## (101) surface of α-cristobalite SiO2 with 4.9 Q³ silanols/nm², band of the Mo-Cl stretch of Cl bonded to Mo (one mode per cell) at the reacting site after the step O-MoCl3(OH)* + H2O → O-MoCl2(OH)2* + HCl (earlier: MoCl5 binds at O-H and loses Cl as HCl, then H2O replaces the grafted group's Cl with OH, releasing HCl), computational cell 1.6 nm² in area
r2SCAN+rVV10 results
remark: such values missed their lab check in r2SCAN+rVV10; the product may have lower forms
ν̃_harm: 408 cm-1
harmonic frequency with H replaced by D: 412 cm-1

## β-Si3N4(0001) with 6.0 NH2/nm² and 6.0 NH/nm², band of the N-H stretch of hydrogen-bonded NH2 bonded to Si (the higher in wavenumber of 2 such; one mode per cell) at the reacting site after the step N-HfCl(NH2)2* + NH3 → N-Hf(NH2)3* + HCl (earlier: HfCl4 binds at N-H and loses Cl as HCl, then NH3 replaces the grafted group's Cl with NH2, releasing HCl (twice)), computational cell 1.5 nm² in area
r2SCAN+rVV10 results
remark: such values missed their lab check in r2SCAN+rVV10; the product may have lower forms
ν̃_harm: 3338 cm-1
harmonic frequency with H replaced by D: 2426 cm-1

## Si(001)-2×1 with all other surface sites capped by H, band of the antisymmetric deformation of CH3 bonded to Si (2 modes per cell) at the reacting site after the step SiH3CH3(g) → SiH3* + CH3* (at the two atoms of one dimer (bare Si and bare Si)), computational cell 2.4 nm² in area
r2SCAN+rVV10 results
remark: the product may have lower forms
intensity-weighted band centre (harmonic): 1435 cm-1
harmonic frequency with H replaced by D: 1036 cm-1

## m-HfO2, La–Si defect pair (La(Hf)–Si(Hf)), charge -1, C1 symmetry, local vibrational mode: the 3rd highest of 3
DFT (r2SCAN) results
remark: its lab check passed, but had no case like this; the structure may be metastable in r2SCAN; may lie within the host's longitudinal optical band
ν_harm: 833 cm-1